According to PBEsol on HSE06 geometries, a Li-for-Al substitution in w-aluminum nitride (charge +1, spin 3/2, about C3v symmetry, nucleus: N with 3 Al at 1.89 to 1.92 Å and 1 Li at 2.09 Å, with the most spin, mean of 3 alike) has an isotropic part of the nitrogen-14 hyperfine tensor of 4.00 MHz, a ¹⁴N anisotropic hyperfine constant b (A∥ = a + 2b) of 8.05 MHz, a ¹⁴N NQCC of 3.68 MHz and a Voronoi spin population of the atom of 0.555 electrons.
At the DD-PBE0 on HSE06 geometries level, a complex of a P-for-N substitution and a Li-for-Ga substitution in wurtzite gallium nitride (space group P6$_{3}$mc, hexagonal) (charge -1, spin 1/2, about C3v symmetry, nucleus: N with 3 Ga at 1.89 to 1.90 Å and 1 Li at 1.96 Å, 3.1 Å from the atom with the most spin, mean of 3 alike) shows an isotropic part of the nitrogen-14 hyperfine tensor of 11.5 MHz, a ¹⁴N anisotropic hyperfine constant b (A∥ = a + 2b) of 4.51 MHz, a ¹⁴N NQCC of -1.81 MHz and a Voronoi spin population of the atom of 0.088 electrons.
At the r2SCAN on HSE06 geometries level, a complex of a Si-for-B substitution and a C-for-B substitution in hexagonal boron nitride (at the measured lattice, charge +1, spin 1/2, about C1 symmetry, nucleus: N with 2 B at 1.43 to 1.44 Å and 1 Si at 1.68 Å, 1.68 Å from the atom with the most spin) (remark: in a test radical the isotropic part was over 25% off the all-electron value) shows an isotropic part of the nitrogen-14 hyperfine tensor of 20.0 MHz and a ¹⁴N anisotropic hyperfine constant b (A∥ = a + 2b) of 3.91 MHz.